Calculated properties

crystal; symmetry; case; method; remark; surface formation energy with respect to the bulk and H2 molecules [J m-2]
(10-10)-oriented 4H-SiC surface; P63mc; H-terminated 5.3 Å slab; DFT (PBEsol); -; -0.030
(10-10)-oriented 2H-Si0.5Ge0.5 surface; -; H-terminated 10.2 Å slab; DFT (PBE); doubtful: it includes the strain energy of another functional's geometry; 0.218
(001)-oriented diamond cubic Si surface; -; H-terminated 21.8 Å slab; DFT (PBEsol); -; 0.495
(0001)-oriented hexagonal-diamond Ge surface; -; H-terminated 10.1 Å slab; rSCAN; doubtful: it includes the strain energy of another functional's geometry; 0.257
(100)-oriented SnSi2Ge3 surface; Pmn21; H-terminated 8.1 Å slab; DFT (r2SCAN); -; 0.232
(100)-oriented ordered Ge0.25Si0.75 surface; Fmm2; H-terminated 9.7 Å slab; DFT (LDA); -; 0.065
(11-20)-oriented Si3Ge2Sn surface; P3m1; H-terminated 6.0 Å slab; DFT (r2SCAN); doubtful: it includes the strain energy of another functional's geometry; 0.183